| formula | space group | system | method | remark | result |
|---|---|---|---|---|---|
| hexagonal Ge3Y5 | P63/mcm | T = 300 K | r²SCAN | metallic, and in good metals electrons carry most of the heat; the lattice part leaves out scattering by electrons, so may be too high | electronic thermal conductivity from the Wiedemann–Franz law at room temperature 5.9 W m⁻¹ K⁻¹; lattice contribution to the thermal conductivity parallel to a 3.9 W m⁻¹ K⁻¹; lattice thermal conductivity along [010] 3.9 W m⁻¹ K⁻¹; c-axis phonon thermal conductivity kph 3.6 W m⁻¹ K⁻¹ |
| Ca3Ge2P4 | P21/c | electrons | HSE06 + SOC | - | Seebeck coefficient α for a doping density of 1e+18/cm³ at room temperature -519 uV/K; Seebeck coefficient α for a doping density of 1e+19/cm³ at room temperature -322 uV/K; Seebeck coefficient α for a doping density of 1e+20/cm³ at room temperature -145 uV/K; Seebeck coefficient α for a doping density of 1e+21/cm³ at room temperature -37 uV/K |
| orthorhombic In2O5Si | Pnnm | T = 300 K | r²SCAN | - | cutoff frequency for 50% of the phonon heat transport 55 cm-1; cutoff frequency for 90% of the phonon heat transport 142 cm-1 |
| hexagonal zinc telluride | P63mc | n-type carriers | PBEsol on HSE06 bands + SOC | - | a-axis conductivity mass at room temperature 0.14 m₀; conductivity effective mass m*σ along c (T = 300 K) 0.11 m₀ |
| sulvanite Cu3NbS4 | P-43m | at 600 K | r²SCAN | - | third- to second-order force ratio F3/F2 in percent at classical thermal displacements 25; percentage share of four-phonon interactions in the scattering of heat-conducting phonons 17; wave-like tunneling share of κL in percent 7 |
| TeSe5 | C2 | - | r2SCAN and r2SCAN+rVV10 | - | maximum Pockels coefficient r_max 15.8 pm/V; max. electro-optic FOM (n³r) 566 pm/V; maximum n³r/ε with ε along the applied field 39.7 pm/V |
| Na4TiO4 | P-1 | - | r²SCAN | - | phonon cutoff frequency 810 cm-1; highest longitudinal-optic mode frequency at the Brillouin zone centre 810 cm-1; arithmetic mean of the phonon frequencies 307 cm-1; Debye temp. (from avg. phonon frequency) 588 K; maximum phonon gap 249 cm-1; zero-point energy 57.0 meV atom⁻¹ |
| tetragonal Bi2BrO4Tm | P4/mmm | n-type carriers | r2SCAN + SOC | - | Seebeck coefficient α for a doping density of 1e+18/cm³ at 900 K -485 uV/K; Seebeck coefficient α for a doping density of 1e+19/cm³ at 900 K -290 uV/K; Seebeck coefficient α for a doping density of 1e+20/cm³ at 900 K -120 uV/K |
| monoclinic Ag2MoO12Te4 | C2/c | - | r²SCAN | - | formation enthalpy -1.16 eV per atom |
| monoclinic Ag4Ge2HgS7 | Cc | - | r²SCAN | signs depend on the cell's orientation | r33 Pockels coefficient 12.2 pm/V; r21 Pockels coefficient 4.56 pm/V; r62 Pockels coefficient 3.93 pm/V; r51 Pockels coefficient -3.20 pm/V; r13 Pockels coefficient -2.75 pm/V; r23 Pockels coefficient 1.98 pm/V |
| CuTaO3 | C2/m | - | r²SCAN | - | SOC-corrected cohesive energy 6.26 eV per atom |
| rhombohedral Bi8Te9 | R-3m | T = 300 K | r2SCAN+rVV10 | - | third- to second-order force ratio F3/F2 in percent at classical thermal displacements 21; percentage share of four-phonon interactions in the scattering of heat-conducting phonons 11 |